DFT results

Task: estimate the PBEsol+DMFT at 600 K with no U on the anions result for BaMn₂O₄ in Pbcm (double counting: following, bands: pbesol, kelvin: 600, wavelength: 633).
Answer: paramagnetic band gap in the DMFT optical calculation 1.7 eV, DMFT-calculated reflectivity R at λ = 633 nm 18 %, optical absorption coefficient α at λ = 633 nm (DMFT) 2.8 per μm, photon energy at which an insulator's DMFT absorption coefficient reaches 5 μm⁻¹ 2.4 eV and solar absorptance αs of the 200 nm insulating film (DMFT) 30 %